a single Pt adatom on Au(111) under 1.5% of biaxial compression by r²SCAN+rVV10 -> minimum adatom–Au distance in the ground-state adsorption geometry 2.59 Å, perpendicular height over the clean surface's highest atom, in the most favorable site 1.86 Å, Bader charge at the lowest-energy site -0.15 e, adatom spin moment magnitude (Hirshfeld) at the preferred adsorption site 0.00 Bohr magnetons, hcp versus fcc hollow energy difference, hcp minus fcc 0.093 eV